Calculated properties

Formula; Symmetry; System; Theory; Density of states N(E) averaged over approximately EF ± 0.4 eV [states/eV per atom]
A15 triniobium aluminide; -; substitutional lithium impurity at the aluminum site, doped with 6.25% lithium; OFR2; 1.259
Ga₄Au₃Sr₂Sb; C222, #21; substitutional aluminum impurity at the gallium site (site 2 of 3), substituted fraction x = 1/12; GGA-PBEsol; 0.377